Simulation summary

La3B2 (space group P21/m) | r2SCAN | magnetic moment: 0.00 μB per atom
Ga2LaP3 (space group I-4m2) | r2SCAN+rVV10 | magnetic moment: 0.00 μB per atom
CoSbTe (space group Pmn21) | r2SCAN | magnetic moment: 0.00 μB per atom
Ga2Te (space group P4/nmm) | r2SCAN+rVV10 | magnetic moment: 0.00 μB per atom
Fe3Mg4Cu3Sb2O15 (space group P-62m) | r2SCAN+U (remark: the magnetic order is undecided) | magnetic moment: 0.19 μB per atom
NiBi2O5 (space group P-1) | r2SCAN+U+rVV10 | magnetic moment: 0.00 μB per atom
SrScCoRuAg (space group P-1) | r2SCAN (remark: the magnetic order is undecided) | magnetic moment: 0.42 μB per atom
La6NbNi (space group Pmmn) | r2SCAN (remark: the magnetic order is undecided) | magnetic moment: 0.05 μB per atom
Ta5Ge (space group P-3) | r2SCAN | magnetic moment: 0.00 μB per atom
Bi2Ta2O (space group P-1) | r2SCAN+rVV10 | magnetic moment: 0.00 μB per atom
CrIn2O3 (space group P21/c) | r2SCAN+U | magnetic moment: 0.00 μB per atom
CoFe2WP2 (space group Pmn21) | revTPSS (remark: the magnetic order is undecided) | magnetic moment: 0.40 μB per atom
TiAl2S4 (space group Fd-3m) | r2SCAN+rVV10 | magnetic moment: 0.00 μB per atom
MoCa3O5 (space group P-1) | r2SCAN | magnetic moment: 0.00 μB per atom
InNbHf2 (space group P4/mmm) | r2SCAN | magnetic moment: 0.00 μB per atom
Cu3SF (space group P-1) | r2SCAN+rVV10 | magnetic moment: 0.00 μB per atom
K3OsNb2O12B2 (space group Ima2) | HSE06 | magnetic moment: 0.00 μB per atom
Fe2IrBe (space group F-43m) | r2SCAN | magnetic moment: 1.48 μB per atom
ZrAu2PtO5 (space group Pm) | r2SCAN | magnetic moment: 0.01 μB per atom
Nb7Ca9O24 (space group P-1) | r2SCAN | magnetic moment: 0.02 μB per atom
Ni3FeGe4 (space group Pm) | PBEsol (remark: the magnetic order is undecided) | magnetic moment: 0.00 μB per atom
VScCoS4 (space group C2) | r2SCAN+rVV10 | magnetic moment: 0.14 μB per atom
CrMo3C3 (space group Pmmn) | r2SCAN | magnetic moment: 0.00 μB per atom
CoInSn2 (space group Immm) | r2SCAN | magnetic moment: 0.00 μB per atom
InAu2LaO4 (space group Pbcn) | r2SCAN | magnetic moment: 0.00 μB per atom
CoFe (space group P4/mmm) | OFR2 | magnetic moment: 2.10 μB per atom; vs expt.: CoFe (CuZn type, Pm-3m): saturation moment per atom 2.35 μB (0 K, ordered state)
Nb2OTe2 (space group P4/mmm) | r2SCAN+rVV10 | magnetic moment: 0.00 μB per atom
ScAg3Sb2 (space group P4/nmm) | r2SCAN+rVV10 | magnetic moment: 0.00 μB per atom
PdRu2O4 (space group P-1) | r2SCAN+U | magnetic moment: 0.00 μB per atom
Mo2Cu2O5 (space group Pmma) | r2SCAN | magnetic moment: 0.00 μB per atom
Cu3Sb2 (space group P3) | r2SCAN+rVV10 | magnetic moment: 0.00 μB per atom
YCa2P (space group I4/mmm) | r2SCAN | magnetic moment: 0.00 μB per atom